{"compound": "diamond cubic Si", "space_group": "Fd-3m", "system": "Au_i defect, total spin moment of 0 μB in the +1 charge state and 1 μB in the 0 charge state", "method": "DFT-r2SCAN", "remark": "one charge is never the lowest (negative U); this method missed its lab check", "trap level E_t − E_v (1+/0) [eV]": 0.66, "trap depth E_c − E_t (1+/0) [eV]": 0.11}
{"compound": "Sb-doped m-ZrO2 (P21/c), 18.8 cat% Sb, with 4.69% compensating O vacancies", "system": "stress-free, Zr26Sb6O61 SQS supercell, one configuration", "method": "r²SCAN+rVV10", "mean Bader net atomic charge on antimony [e]": 1.99, "mean Bader net atomic charge on zirconium [e]": 2.68, "mean Bader net atomic charge on oxygen [e]": -1.34}
{"compound": "splitting of chemisorbed CHC into adsorbed C2 and a hydrogen adatom on Al-terminated Al3Ta(110)", "method": "harmonic transition-state theory on rev-vdW-DF2", "remark": "this method missed its lab check on barriers", "log10 of the rate constant of the forward reaction in s⁻¹ at 200 °C": 4.4, "log10 of the rate constant of the forward reaction in s⁻¹ at 300 °C": 6.0, "log10 of the rate constant of the forward reaction in s⁻¹ at 400 °C": 7.1, "log10 of the backward rate constant in site⁻¹ s⁻¹ at 300 °C and unit coverages": 11.2}
{"compound": "bare C54-TiSi2(001)", "system": "tetrakis(dimethylamido)hafnium adsorbed on a full inhibitor layer of butanal (bound by butanal → C4H7O* + H*; 3.8 per nm²), 1.57 nm² cell", "method": "r²SCAN+rVV10", "remark": "the inhibitors move aside, over an unknown barrier; the slab has a lower form", "shortest distance from the molecule's Hf to an inhibitor's H [angstrom]": 3.07, "Hf height of the precursor above the pristine layer's top heavy atom [angstrom]": 1.4, "adsorbate net charge from Bader analysis [e]": 0.01}
{"compound": "GaN", "space_group": "P63mc", "system": "ordered alloy with Fe on 1 of 8 Ga sites, wurtzite structure, neutral Ga7FeN8 cell of symmetry P3m1, in tension along [0001], other stresses relaxed", "method": "DFT-r2SCAN", "volumetric strain at a tensile strain of 1% [%]": 0.6, "volumetric strain at a tensile strain of 2.5% [%]": 1.5, "volumetric strain at a tensile strain of 5% [%]": 3.1, "volumetric strain at a tensile strain of 7.5% [%]": 4.9, "volumetric strain at a tensile strain of 10% [%]": 6.8, "volumetric strain at a tensile strain of 12.5% [%]": 8.9}
{"compound": "monoclinic ZnGaInO4", "space_group": "P2/m", "system": "N_i defect, cation-ordered structure, total magnetic moment 1 μB for q = +2 and 2 μB for q = +1, metastable configuration at q = +2", "method": "HISS", "remark": "one charge is never the lowest (negative U); the carrier changes its orbital on the way; from an extrapolated curve; such barriers missed their lab check, and real ones can be far lower", "classical hole capture barrier at charge +1 from the configuration coordinate diagram [eV]": 0.09}
{"compound": "gaseous B(vinyl)⁺", "system": "doublet, cation of: vinylboron", "method": "ωB97X-D3(BJ)", "vibrational zero-point energy [eV]": 1.164, "lowest harmonic wavenumber ν̃_min [cm^-1]": 228, "highest harmonic vibrational frequency [cm^-1]": 3254}
{"compound": "the reactant complex of the gas-phase protolysis TaF5 + H2O2 → Ta(OOH)F4 + HF", "system": "singlet", "method": "ωB97M-V//ωB97X-D3(BJ)", "remark": "not checked against measurements", "ΔH(298 K) relative to separated reactants [kJ mol⁻¹]": -82.4}
{"compound": "clean TiN(100)", "system": "C atom (bonded to 2 H, C and Al, and to Ti of the surface) of intact adsorbed AlEt3, surface coverage 0.86 nm⁻²", "method": "r²SCAN ΔSCF on r²SCAN+rVV10 geometries", "remark": "not checked against measurements", "initial-state part of the C 1s shift (relative to C bonded to 2 H, C and Al in gaseous AlEt3, after adding the adsorbate-free surface's work function) [eV]": 0.14}
{"compound": "Σ83 (735)[11-2] symmetric tilt grain boundary in rock-salt HfN", "method": "DFT-r2SCAN", "remark": "not checked against measurements", "grain-boundary energy γ_GB [J m⁻²]": 1.989, "interfacial excess volume per unit area [angstrom]": 0.83}
{"compound": "zinc-blende GaAs", "space_group": "F-43m", "system": "Ag on Ga's site", "method": "r²SCAN with HSE06 band edges", "remark": "spin-orbit coupling matters here, and is left out; less sure for a partly filled d or f shell", "trap level E_t − E_v (1-/2-) [eV]": 0.63, "trap depth E_c − E_t (1-/2-) [eV]": 0.73, "measured": "GaAs (F-43m): defect level above the valence band 0.238 eV (for Ag, acceptor, second of two levels)"}
{"compound": "single N-for-O substitution in amorphous-phase Ga2O3", "system": "O site, first coordination shell in the undefected structure: 3 Ga at 1.79, 1.86, 1.98 Å", "method": "HISS", "remark": "a learned potential made the glass; not checked against measurements, and a related check on crystals missed; a single hole may be bound too weakly; one site in one model", "correlation energy U [eV]": 1.42}